First-principles data

Calculations on a (0001) film of Ta2Nb5 (slab thickness ca. 13 Å, Miller indices {111} referred to the underlying cubic lattice) with DFT (PBEsol) yield a density of states within about 0.2 eV of the Fermi level of 1.213 states/eV per atom.

Calculations on tetragonal LaRhPdIn2 [P4/nmm] with hybrid DFT (HSE06) yield a density of states within about 0.2 eV of the Fermi level of 0.506 states/eV per atom.

With DFT (LDA), we obtain for a (1 1 0) slab of tetragonal Y5Te [P4/mmm] (10.7 Å thick) a density of states within about 0.2 eV of the Fermi level of 1.396 states/eV per atom.

With DFT (PBEsol), we obtain for a (1 1 0) slab of tetragonal ScTi4Ir5 [P4/mmm] (6.2 Å thick) a density of states within about 0.2 eV of the Fermi level of 0.715 states/eV per atom.

With hybrid DFT (HSE06), we obtain for tetragonal BaRuRhP2 [I-4m2] a density of states within about 0.2 eV of the Fermi level of 0.273 states/eV per atom.

With r2SCAN+SOC, we obtain for the (100) surface of LaRh2Si2N [I4/mmm] (4.0 Å film) a density of states within about 0.2 eV of the Fermi level of 0.508 states/eV per atom.

With hybrid DFT (HSE06), we obtain for the (110) surface of CrMnAl2 [P4mm] (4.1 Å film) a density of states within about 0.2 eV of the Fermi level of 0.378 states/eV per atom, a spin polarisation near the Fermi level of -0.33 % and a largest spin moment on one atom of 3.970 μB.

Calculations on a (1 1 0) slab of cubic CuZnAs [F-43m] (6.1 Å thick) with r2SCAN+rVV10 yield a density of states within about 0.2 eV of the Fermi level of 0.216 states/eV per atom.

With DFT (LDA), we obtain for a sheet of rhombohedral Cu2MoCl6 [R-3] (1L) a density of states within about 0.2 eV of the Fermi level of 0.530 states/eV per atom, a spin polarisation near the Fermi level of 99.99 % and a largest spin moment on one atom of 1.656 μB.

Calculations on a (11-20) slab of hexagonal TaAl [P63/mmc] (8.7 Å thick) with DFT (r2SCAN) (remark: doubtful) yield a density of states within about 0.2 eV of the Fermi level of 0.622 states/eV per atom.

Calculations on a (100) film of SnTe5 (about 11 Å thick, with sulfur in place of the outermost tellurium) with DFT (PBEsol) yield a density of states within about 0.2 eV of the Fermi level of 0.455 states/eV per atom.

With DFT (PBEsol), we obtain for a (10-11) film of MgPd6Ga8 (slab thickness of about 12 Å, indexed in the ordered cell, Ga atoms nearest the surface replaced with Al) a density of states within about 0.2 eV of the Fermi level of 0.303 states/eV per atom.